r2SCAN+D4+SOC gives monoclinic In2GaSb3 (space group C2/m) a DOS within ~0.4 eV of E_F of 0.552 states/eV per atom.
vdW-DF2 gives boron on the carbon site (B_C) (site 2 of 3) in tetragonal NbSi4C5 (space group I-4m2) (1 in 25) a DOS within ~0.4 eV of E_F of 0.280 states/eV per atom.
PBEsol gives monoclinic SrMg5Ni2 (space group C2/m) a DOS within ~0.4 eV of E_F of 0.552 states/eV per atom.
vdW-DF2 gives a neutral interstitial fluorine atom (F_i) in tetragonal ordered Si1.5Ge0.5C (space group P-4m2) (48-atom cell) a DOS within ~0.4 eV of E_F of 0.161 states/eV per atom.
r2SCAN+SOC gives a neutral tantalum-site vacancy (V_Ta) (next to 8 Ta) in tetragonal Ta3W (space group P4/mmm) (32-atom cell) a DOS within ~0.4 eV of E_F of 1.014 states/eV per atom.
PBEsol gives niobium on the tantalum site (Nb_Ta) in tetragonal TaMo2CrN2 (space group P4mm) (1 in 4) a DOS within ~0.4 eV of E_F of 0.487 states/eV per atom, a spin polarization ratio near the Fermi energy of 21.35 %, a total spin magnetic moment of the cell of 6.737 μB and a maximum site-projected spin moment of 1.796 μB.
HSE06 gives lithium on the copper site (Li_Cu) in tetragonal ZrCuGaGe (space group P4/nmm) (1 in 8) a DOS within ~0.4 eV of E_F of 0.391 states/eV per atom.
BEEF-vdW gives a neutral B interstitial in Ta4VN5 (space group P-6m2) (40-atom cell) a DOS within ~0.4 eV of E_F of 0.203 states/eV per atom.